First-principles data

| formula | symmetry | system | theory | ⁶⁹Ga quadrupolar coupling constant C_Q [MHz] | integrated spin magnetization in the atom's Voronoi volume [electrons] |
|---|---|---|---|---|---|
| wurtzite GaN | P63mc | Mn on Ga's site, charge 0, spin 2, about C3v symmetry, nucleus: Ga with 4 N at 1.94 to 1.97 Å, 3.17 Å from the atom with the most spin, mean of 3 alike | PBEsol on HSE06 geometries | 7.60 | 0.012 |